compound	symmetry	case	functional	remark	result
BN	F-43m	Zr on B's site at the coherent twin boundary on (111), a rotation twin, charge +1	PBEsol on r2SCAN geometries	not checked against measurements	dopant segregation energy at the site closest to the fault plane, taken from the side of the polar fault with the lower dopant energy, negative values meaning segregation is favored -0.096 eV; dopant segregation energy at the most favorable site near the fault, taken from the side of the polar fault with the lower dopant energy, negative values meaning segregation is favored -0.557 eV
SiC	P6_3mc	Al_C at the (4,4) quadruple Shockley stacking fault (4SSF) on (0001), 4H, Zhdanov sequence towards the Si face, q = -1	PBEsol on rescaled r2SCAN geometries (VASP)	not checked against measurements; uncertain by about 0.01 eV from the potential step across the fault	energy change on moving the guest from a bulk cubic site on its lower-energy side of the polar fault to the site nearest the fault plane (negative if bound) 0.092 eV; energy change on moving the guest from a bulk cubic site on its lower-energy side of the polar fault to the lowest-energy site near the fault (negative if bound) 0.077 eV